- Al2 Ba1 Te4 (P4/nbm), temperature: 300: Boltzmann equation in PET-MAD (on a structure that the potential relaxed and DFT didn't) mean phonon thermal conductivity κph at 300 K from the Peierls-Boltzmann equation with a learned interatomic potential 1.70 W m⁻¹ K⁻¹, BTE-calculated κ_latt in the direction of easiest heat flow at 300 K (ML interatomic potential) 2.70 W m⁻¹ K⁻¹, lattice thermal conductivity along the least conductive direction at 300 K (BTE, machine-learned potential) 1.30 W m⁻¹ K⁻¹, max-to-min anisotropy ratio of the phonon thermal conductivity at 300 K from BTE calculations with a machine-learned force field 2.15, orientation-averaged phonon thermal conductivity at 300 K excluding phonon-isotope scattering (BTE with MLIP force constants) 1.80 W m⁻¹ K⁻¹, average phonon broadening relative to mode frequency at 300 K from the BTE with a machine-learning force field 1.3 %
- LaY2GaO6 (Cmc21), temperature: 300: Boltzmann equation in PET-MAD, on a structure that the potential relaxed and DFT didn't mean phonon thermal conductivity κph at 300 K from the Peierls-Boltzmann equation with a learned interatomic potential 3.22 W m⁻¹ K⁻¹, average phonon broadening relative to mode frequency at 300 K from the BTE with a machine-learning force field 3.0 %
- Hg2 Se4 Sn1 (I-4), temperature: 300: Boltzmann equation in PET-MAD, on a structure that the potential relaxed and DFT didn't mean phonon thermal conductivity κph at 300 K from the Peierls-Boltzmann equation with a learned interatomic potential 0.76 W m⁻¹ K⁻¹, BTE-calculated κ_latt in the direction of easiest heat flow at 300 K (ML interatomic potential) 0.82 W m⁻¹ K⁻¹, lattice thermal conductivity along the least conductive direction at 300 K (BTE, machine-learned potential) 0.63 W m⁻¹ K⁻¹, max-to-min anisotropy ratio of the phonon thermal conductivity at 300 K from BTE calculations with a machine-learned force field 1.31, orientation-averaged phonon thermal conductivity at 300 K excluding phonon-isotope scattering (BTE with MLIP force constants) 0.77 W m⁻¹ K⁻¹, average phonon broadening relative to mode frequency at 300 K from the BTE with a machine-learning force field 5.4 %
- Br3 Cl1 Cs2 Pd1 (Amm2), temperature: 300: Boltzmann equation in PET-MAD, on a structure that the potential relaxed and DFT didn't mean phonon thermal conductivity κph at 300 K from the Peierls-Boltzmann equation with a learned interatomic potential 0.39 W m⁻¹ K⁻¹, BTE-calculated κ_latt in the direction of easiest heat flow at 300 K (ML interatomic potential) 0.43 W m⁻¹ K⁻¹, lattice thermal conductivity along the least conductive direction at 300 K (BTE, machine-learned potential) 0.34 W m⁻¹ K⁻¹, max-to-min anisotropy ratio of the phonon thermal conductivity at 300 K from BTE calculations with a machine-learned force field 1.28, orientation-averaged phonon thermal conductivity at 300 K excluding phonon-isotope scattering (BTE with MLIP force constants) 0.39 W m⁻¹ K⁻¹, average phonon broadening relative to mode frequency at 300 K from the BTE with a machine-learning force field 7.7 %
- lanthanum yttrium oxide (Cm), temperature: 300: Boltzmann equation in PET-MAD, on a structure that the potential relaxed and DFT didn't mean phonon thermal conductivity κph at 300 K from the Peierls-Boltzmann equation with a learned interatomic potential 3.40 W m⁻¹ K⁻¹, BTE-calculated κ_latt in the direction of easiest heat flow at 300 K (ML interatomic potential) 3.88 W m⁻¹ K⁻¹, lattice thermal conductivity along the least conductive direction at 300 K (BTE, machine-learned potential) 3.05 W m⁻¹ K⁻¹, max-to-min anisotropy ratio of the phonon thermal conductivity at 300 K from BTE calculations with a machine-learned force field 1.27, orientation-averaged phonon thermal conductivity at 300 K excluding phonon-isotope scattering (BTE with MLIP force constants) 3.40 W m⁻¹ K⁻¹, average phonon broadening relative to mode frequency at 300 K from the BTE with a machine-learning force field 3.4 %
- Te2 Tl1 Y1 (R-3m), temperature: 300: Boltzmann equation in PET-MAD, on a structure that the potential relaxed and DFT didn't mean phonon thermal conductivity κph at 300 K from the Peierls-Boltzmann equation with a learned interatomic potential 1.01 W m⁻¹ K⁻¹, BTE-calculated κ_latt in the direction of easiest heat flow at 300 K (ML interatomic potential) 1.11 W m⁻¹ K⁻¹, lattice thermal conductivity along the least conductive direction at 300 K (BTE, machine-learned potential) 0.81 W m⁻¹ K⁻¹, max-to-min anisotropy ratio of the phonon thermal conductivity at 300 K from BTE calculations with a machine-learned force field 1.36, orientation-averaged phonon thermal conductivity at 300 K excluding phonon-isotope scattering (BTE with MLIP force constants) 1.01 W m⁻¹ K⁻¹, average phonon broadening relative to mode frequency at 300 K from the BTE with a machine-learning force field 3.6 %
- Ba1 Sr1 Te4 (I422), temperature: 300: Boltzmann equation in PET-MAD (on a structure that the potential relaxed and DFT didn't) mean phonon thermal conductivity κph at 300 K from the Peierls-Boltzmann equation with a learned interatomic potential 1.30 W m⁻¹ K⁻¹, BTE-calculated κ_latt in the direction of easiest heat flow at 300 K (ML interatomic potential) 1.30 W m⁻¹ K⁻¹, lattice thermal conductivity along the least conductive direction at 300 K (BTE, machine-learned potential) 1.20 W m⁻¹ K⁻¹, max-to-min anisotropy ratio of the phonon thermal conductivity at 300 K from BTE calculations with a machine-learned force field 1.09, orientation-averaged phonon thermal conductivity at 300 K excluding phonon-isotope scattering (BTE with MLIP force constants) 1.30 W m⁻¹ K⁻¹, average phonon broadening relative to mode frequency at 300 K from the BTE with a machine-learning force field 2.4 %